DFT-PBEsol predicts that a neutral Ti vacancy in a sheet of TiSTe (under +3% of biaxial strain in its plane, 36-atom cell) (remark: doubtful) has an ionization potential of 5.5 eV.
DFT (r2SCAN) predicts that Y2InGa9N12 in P1 has an E_f of -0.7 eV atom⁻¹.